Computed values

Crystal  Space group  Case  Method  Remark  Substitutional energy [eV]
Sn3Ge5Si4  Cm  substitutional Al on the Ge site (site 5 of 5), 1 in every 15 substituted  vdW-DF2  doubtful: it includes the strain energy of another functional's geometry  -0.39
Cr3Fe3GeAs2  P31m  substitutional Au on the Fe site, 1 in every 9 substituted  PET-OMat-S (machine-learned potential)  -  1.24
CrSbSe3  Pnma  Sn substituting for Sb, 1 in 8  HSE06  doubtful: it includes the strain energy of another functional's geometry  0.25
Ti2Pt2Cu2InAl  P-4m2  substitutional W on the Ti site (14-fold site), 1 in every 8 substituted  BEEF-vdW  doubtful  2.45
Rh4NiZnIn2  P4/mmm  Hg substituting for Zn, 1 in 4  GGA-PBEsol  -  1.10
B2 CoFe  Pm-3m  substitutional Al on the Co site, 1 in every 16 substituted  MACE-MPA-0 (machine-learned potential)  -  0.17
La4N2Se3  C2/c  Cl substituting for Se (14-fold site), 1 in 12  N12  doubtful: it includes the strain energy of another functional's geometry  -0.09
InGaSSe  P2/m  substitutional Cd on the In site, 1 in every 8 substituted  HSE06  doubtful: it includes the strain energy of another functional's geometry  1.59